First-principles data

| formula | system | functional | remark | result |
|---|---|---|---|---|
| SiIOCH(CH2N(CH3)2)(CH3) adsorbed on NiSi(010) with mixed Ni/Si termination (lattice axes ordered b < a < c) | - | rev-vdW-DF2 | some starts fell apart, so it may be short-lived | sum of net atomic Bader charges over the adsorbate -0.24 e; adsorption-induced work function shift Δφ for a surface area of 1.16 nm² per adsorbate -1.13 eV; highest harmonic vibrational frequency of the adsorbate 3073 cm-1 |
| NH2 on hexagonal La2O3(0001) after fluorination, bearing 15.0 F per square nanometre | coverage 0.83 per nm², intact | r2SCAN+rVV10 | one of several forms of this termination; the surface is metastable, as it has a lower form | adsorbate charge state from Bader charge analysis (net charge, electron gain negative) 0.06 e; VL shift upon adsorption -0.81 eV; size of the Hirshfeld-partitioned spin moment on the adsorbed species 0.95 Bohr magnetons |
| CHCCC adsorbed on Al/Ru-terminated RuAl(110) | - | rev-vdW-DF2 | - | sum of net atomic Bader charges over the adsorbate -1.86 e; adsorption-induced work function shift Δφ for a surface area of 1.01 nm² per adsorbate -0.04 eV; highest harmonic vibrational frequency of the adsorbate 2915 cm-1 |
| B2H6 adsorbed on bare wurtzite ZnO(10-10) | coverage 0.75 per nm², intact | r2SCAN+rVV10 | at best metastable, as a reacted form is lower in r2SCAN+rVV10 | adsorbate charge state from Bader charge analysis (net charge, electron gain negative) 0.05 e; VL shift upon adsorption -0.34 eV |
| Ir(CH2CHCH2)3(ads) on O-precovered Ir(111) with an O areal density of 7.4 × 10^14 cm⁻² | 1.61 nm² cell | rev-vdW-DF2 | - | sum of net atomic Bader charges over the adsorbate 0.59 e; Δφ on adsorption -1.83 eV; highest harmonic vibrational frequency of the adsorbate 3144 cm-1 |
| NH2NH on the hfac-covered Rh(111) surface (1.3 hfac nm⁻²) | 1.57 nm² cell, hfac: hexafluoroacetylacetonate | rev-vdW-DF2 | - | sum of net atomic Bader charges over the adsorbate -0.05 e; Δφ on adsorption -0.44 eV; highest harmonic vibrational frequency of the adsorbate 3366 cm-1 |
| TaI5 adsorbed on Si-terminated TaSi2(10-12) precovered with 7.9 Cl per nm² | 1.53 nm² cell | rev-vdW-DF2 | the surface itself rearranges; the layer rearranges into a lower form than its reference; an adsorbed state may be short-lived; may include a further rebuilding of the surface | sum of net atomic Bader charges over the adsorbate 0.06 e; Δφ on adsorption -0.26 eV; highest harmonic vibrational frequency of the adsorbate 215 cm-1 |
| SiHCl2 adsorbed on Si-terminated NbSi2(10-12) precovered with 11.7 F per nm² | 1.53 nm² cell | rev-vdW-DF2 | the surface itself rearranges; the layer has a lower arrangement that the search missed; may include a further rebuilding of the surface | sum of net atomic Bader charges over the adsorbate -0.11 e; Δφ on adsorption 0.07 eV; highest harmonic vibrational frequency of the adsorbate 2178 cm-1 |
| SiI2CH3(ads) on the mixed Si–Ti termination of C54-TiSi2(131) (unit cell edges a < b < c) | - | rev-vdW-DF2 | some starts fell apart, so it may be short-lived | sum of net atomic Bader charges over the adsorbate -0.69 e; adsorption-induced work function shift Δφ for a surface area of 1.11 nm² per adsorbate 0.05 eV; highest harmonic vibrational frequency of the adsorbate 3041 cm-1 |
| TaCl5 on aminated m-HfO2(001) (3.8 bridging NH2 and 3.8 bridging OH per nm²) | coverage 0.95 per nm², intact | r2SCAN+rVV10 | partly dissociated, with a bond stretched by over 18%; the surface is metastable, as it has a lower form | adsorbate charge state from Bader charge analysis (net charge, electron gain negative) -0.28 e; VL shift upon adsorption 1.57 eV |
| CH2CH2OH adsorbed on Mo(110) in the presence of 1.7 preadsorbed ethylbenzene molecules per nm² | 1.75 nm² cell, PhEt: ethylbenzene | rev-vdW-DF2 | the search may have missed a lower arrangement of the layer | sum of net atomic Bader charges over the adsorbate -0.55 e; Δφ on adsorption -0.19 eV; highest harmonic vibrational frequency of the adsorbate 3551 cm-1 |
| NiCp(NO) adsorbed on Si-terminated NiSi2(111) precovered with 2.6 N(CH3)2 per nm² | 1.15 nm² cell | rev-vdW-DF2 | - | sum of net atomic Bader charges over the adsorbate -1.77 e; Δφ on adsorption 0.13 eV; highest harmonic vibrational frequency of the adsorbate 3161 cm-1 |
| AlH3(N(CH3)3) adsorbed on Al-terminated γ-TiAl(110) precovered with 3.7 CH3CH(CH3)O per nm² | 1.37 nm² cell | rev-vdW-DF2 | the layer rearranges into a higher form than its reference, and a lower one may exist; it may split as it lands; the search may have missed a lower arrangement of the layer | sum of net atomic Bader charges over the adsorbate -1.11 e; Δφ on adsorption -0.50 eV; highest harmonic vibrational frequency of the adsorbate 3070 cm-1 |
| O3 adsorbed on Ru(0001) precovered with 1.3 chd per nm² | 1.59 nm² cell, chd: 1,3-cyclohexadiene | rev-vdW-DF2 | includes a transfer of charge that depends on the cell, and is probably overstated; an adsorbed state may be short-lived; only a state on top of the layer, and a chemisorbed one may have been missed; it may split as it lands; the search may have missed a lower arrangement of the layer | sum of net atomic Bader charges over the adsorbate -0.53 e; Δφ on adsorption 0.93 eV; highest harmonic vibrational frequency of the adsorbate 1009 cm-1 |
| cyclo[CH2CHCHCHCHCH] adsorbed on Ru/Si-terminated CsCl-type RuSi(110) precovered with 14.4 Si per nm² | 0.97 nm² cell | rev-vdW-DF2 | - | sum of net atomic Bader charges over the adsorbate -1.76 e; Δφ on adsorption -0.39 eV; highest harmonic vibrational frequency of the adsorbate 3063 cm-1 |
| Zr(CH3O)(MeCp)2 adsorbed on Al-terminated D023-ZrAl3(110) | - | rev-vdW-DF2 | some starts fell apart, so it may be short-lived | sum of net atomic Bader charges over the adsorbate -0.22 e; adsorption-induced work function shift Δφ for a surface area of 2.45 nm² per adsorbate -0.64 eV; highest harmonic vibrational frequency of the adsorbate 3149 cm-1 |
| CoH(PF3)4 adsorbed on Si-terminated CoSi2(111) precovered with 16.1 Si per nm² | 1.49 nm² cell | rev-vdW-DF2 | - | sum of net atomic Bader charges over the adsorbate -0.16 e; Δφ on adsorption -0.02 eV; highest harmonic vibrational frequency of the adsorbate 1791 cm-1 |
| adsorbed N2O on fluorinated bixbyite-phase In2O3(111) with a bridging F density of 3.4 nm⁻² | coverage 0.56 per nm², intact | r2SCAN+rVV10 | - | adsorbate charge state from Bader charge analysis (net charge, electron gain negative) 0.01 e; VL shift upon adsorption -0.15 eV |
| adsorbed SiHCl3 on bare Cu(100) | coverage 0.99 per nm², intact | r2SCAN+rVV10 | at best metastable, as a reacted form is lower in r2SCAN+rVV10 | adsorbate charge state from Bader charge analysis (net charge, electron gain negative) -0.06 e; ΔΦ -0.34 eV |
| Al(CH2CHCH2)(CH3) adsorbed on the (100) facet of NiAl with Al as the terminating layer | - | rev-vdW-DF2 | some starts fell apart, so it may be short-lived | sum of net atomic Bader charges over the adsorbate -1.11 e; adsorption-induced work function shift Δφ for a surface area of 1.0 nm² per adsorbate 0.23 eV; highest harmonic vibrational frequency of the adsorbate 3004 cm-1 |
| CH4 on As-S-dimer-terminated GaAs(100) with (2×2) periodicity | coverage 0.78 per nm², intact | r2SCAN+rVV10 | - | adsorbate charge state from Bader charge analysis (net charge, electron gain negative) -0.01 e; VL shift upon adsorption -0.09 eV |
| AlH(acetylacetonate) adsorbed on Al-terminated Ni2Al3(10-11) | acac: acetylacetonate | rev-vdW-DF2 | - | sum of net atomic Bader charges over the adsorbate -1.59 e; adsorption-induced work function shift Δφ for a surface area of 1.21 nm² per adsorbate -0.04 eV; highest harmonic vibrational frequency of the adsorbate 3060 cm-1 |
| Mo(CO)5 adsorbed on the (110) facet of Mo5Si3 with Si as the terminating layer | - | rev-vdW-DF2 | a ligand is bound by another atom than usual | sum of net atomic Bader charges over the adsorbate -0.60 e; adsorption-induced work function shift Δφ for a surface area of 1.68 nm² per adsorbate 0.10 eV; highest harmonic vibrational frequency of the adsorbate 2026 cm-1 |
| C2H6 on hydroxyl-covered rutile SnO2 (110) with μ1-OH and bridging OH densities of 4.7 and 4.7 nm⁻², respectively | coverage 0.78 per nm², intact | r2SCAN+rVV10 | - | adsorbate charge state from Bader charge analysis (net charge, electron gain negative) 0.00 e; VL shift upon adsorption -0.02 eV |